Computed values

Task: estimate the r2SCAN result for YGa4BN6 [P3m1] (remark: doubtful: it includes the strain energy of another functional's geometry).
Answer: heat of formation -0.55 eV atom⁻¹

Q: What does PBE give for germanium antimonide (GeSb) [P4/mmm]?
A: The heat of formation is 0.23 eV atom⁻¹.

Task: estimate the PBEsol result for ordered PbS₀.₅Se₀.₅ [R3̄m].
Answer: heat of formation -0.54 eV atom⁻¹

Task: estimate the PET-MAD-S 1.6 (machine-learned potential) result for MgCdHg₂Se₄ [Pmm2].
Answer: heat of formation -0.68 eV atom⁻¹

Q: What does PET-OMAD-S (machine-learned potential) give for ZrWN [P4/nmm]?
A: The heat of formation is -0.32 eV atom⁻¹.

Q: What does PET-OMat-S (machine-learned potential) give for MnFePt [Cm] (remark: doubtful)?
A: The heat of formation is -0.02 eV atom⁻¹.

Q: What does rVV10 give for Nb2Si3C3Sn2 [P3m1]?
A: The heat of formation is 0.38 eV atom⁻¹.

Q: What does PBE give for ZrNb3Si4 [Pmmm] (remark: doubtful: it includes the strain energy of another functional's geometry)?
A: The heat of formation is -0.37 eV atom⁻¹.

Task: estimate the LDA result for In2TeS [R-3m].
Answer: heat of formation -0.43 eV atom⁻¹

Task: estimate the PBE result for ZrTaV₂Si₄ [Pmmm] (remark: doubtful: it includes the strain energy of another functional's geometry).
Answer: heat of formation -0.28 eV atom⁻¹

Q: What does PBE give for ZrNbGeSi [R3m]?
A: The heat of formation is -0.47 eV atom⁻¹.

Q: What does SevenNet-l3i5 (machine-learned potential) give for KBiNb2O6 [Amm2]?
A: The heat of formation is -2.06 eV atom⁻¹.